Formula  Symmetry  Case  Method  Remark  Result  experiment
ZnPdSc2  Fm-3m, #225  -  LDA  -  electronic density of states near the Fermi level (within about 0.2 eV) 0.634 states/eV per atom; average Fermi velocity 4.356 10⁵ m/s  -
MnTe2  R-3m, #166  (0001) biaxial strain, ε = -2.4%  HSE06  -  magnetic moment per atom 1.07 μB/atom  -
Ti6Ga2C  Fm-3m  -  PBEsol  -  electronic density of states near the Fermi level (within about 0.2 eV) 1.233 states/eV per atom; near-EF spin polarization -23.39 %; largest local spin magnetic moment μ_spin 0.222 μ_B  -
Mn3Si  Pm-3n, #223  -  HSE06  doubtful  K0 66 GPa  -
C18H10Br2N2O4  P2_1/c, #14  -  rVV10  -  mean first-shell distance ⟨R⟩ for the Br site 1.906 Å  -
FeLaCN  P4/nmm, #129  at 15 GPa  PBEsol  -  volume 11.1 Å^3/atom  -
BI3  P6_3/m, #176  at 4 GPa  optB86b-vdW  doubtful  directional harmonic mean hole mass ⟨1/mh*⟩⁻¹ 0.634 m0  -
BeNaAs  P6_3/mmc, #194  (10-10)-plane biaxial strain: +2%, cell clamped out of plane  LDA  -  computed Eg (direct) 1.288 eV  -
K2NiF4-type MnRb2F4  -  -  r2SCAN0  -  magnetic moment per atom 0.71 μB/atom  -
BiCoY6Sb  P-6, #174  (10-10) biaxial strain, ε = +2%  PBEsol  doubtful: the average over energy may be far from the value at the Fermi level itself, and can even change the other way  electronic density of states near the Fermi level (within about 0.2 eV) 1.292 states/eV per atom  -
Ru4VSc3  R-3m, #166  (0001) biaxial strain, ε = +0.75%  OFR2  -  computed electronic band gap 0.00 eV  -
Al4CuRu  C2/m, #12  -  r2SCAN  -  cell parameter a 8.885 Å; lattice parameter b 3.170 Å; unit cell dimension c 6.285 Å; density 5.460 g cm⁻³; mean nearest-neighbour distance 2.581 Å; β (conventional cell) 110.6 degrees  -
ordered Hg0.125Mg0.875S0.75Se0.25  P3m1, #156  -  PET-OMat-S (machine-learned potential)  -  E_form -1.21 eV/atom  -
PbHgCu2S3Se  P1, #1  P1 site ordering, fraction of unlike pairs = 67%  PBEsol  -  electronic density of states near the Fermi level (within about 0.4 eV) 0.422 states/eV per atom; relative energy vs. Cm ordering -8.617 meV/atom  -
Al4Nb2Dy  I4/mmm, #139  -  r2SCAN  -  E_form -0.44 eV/atom  -
RhSbS  Pmn2_1, #31  -  HSE06  -  computed Eg (direct) 1.519 eV  -
MoMnIrGe  F-43m  +2% uniaxial strain along [001], other dimensions held  PBEsol  doubtful  electronic density of states near the Fermi level (within about 0.2 eV) 0.349 states/eV per atom; average Fermi velocity 3.266 10⁵ m/s; near-EF spin polarization 46.71 %; largest local spin magnetic moment μ_spin 2.682 μ_B; MCA energy (positive for easy-axis anisotropy) 0.045 meV/atom; MAE per unit volume (positive for easy-axis anisotropy) 0.515 MJ/m³  -
LuMg4La3  P4/mmm, #123  -  SevenNet-l3i5 (machine-learned potential)  -  volume 29.9 Å^3/atom  -
NaSbO3  Cmcm, #63  +1% [010] uniaxial strain  HSE06@PBE  -  computed Eg (direct) 2.447 eV  unstrained NaSbO3 (ilmenite, R-3): band gap = 3.6 eV
Hf3SrBa2O9  Cmmm, #65  -  PBEsol  -  density 8.190 g cm⁻³; mean nearest-neighbour distance 2.230 Å; cell parameter a 5.842 Å; lattice parameter b 17.51 Å; unit cell dimension c 4.129 Å; mean Hf-site bond distance (CN = 6) 2.065 Å  -
PtNiTa  C2/m, #12  (001)-plane biaxial strain: +3%, cell clamped out of plane  optPBE-vdW  -  electronic density of states near the Fermi level (within about 0.4 eV) 0.515 states/eV per atom  -
InB3N2P2  Pmm2, #25  (010) biaxial strain, ε = +3%  rev-vdW-DF2  -  volume 14.8 Å^3/atom  -
RhCs3O4  I4/mmm, #139  -  SCAN  doubtful: the run may have ended in a false, metastable or unconverged electronic or spin state  magnetic moment per atom 0.00 μB/atom  -
Ir2TeSeF2  P3m1, #156  P3m1 site ordering, fraction of unlike pairs = 25%  rev-vdW-DF2  -  electronic density of states near the Fermi level (within about 0.4 eV) 0.710 states/eV per atom; energy relative to the P3m1 ordering with 50% unlike pairs 386.0 meV/atom  -
Ga3In3Se4Te2  -  atomically thin sheet  PBEsol  doubtful  ionization potential 5.38 eV  -
IrCs2F6  Fm-3m, #225  (111) biaxial strain, ε = +1%  vdW-DF-C09  -  magnetic moment per atom 0.11 μB/atom  -
Ga4AlInN6  Cmmm  -1.6% uniaxial strain along [001]  r2SCAN  -  energy difference ΔE with respect to the unstrained lattice 2.018 meV/atom; tension-positive uniaxial stress -4.188 GPa  -
AlK3F6  I4/m, #87  -  r2SCAN  -  electron effective mass m* 0.55 m0  -
tialite (TiAl2O5)  -  -1% [001] uniaxial strain  HSE06  -  computed Eg (direct) 4.949 eV  -
PtNiO4  P-3m1, #164  -3% [0001] uniaxial strain  rVV10  -  energy difference ΔE with respect to the unstrained lattice 1.675 meV/atom; tension-positive uniaxial stress -1.693 GPa  -
BiAsSe2Te  R-3m, #166  -  mBEEF  -  computed electronic band gap 0.79 eV  -
AlAg6Mg  P4/mmm, #123  -  WC  -  volume 16.7 Å^3/atom  -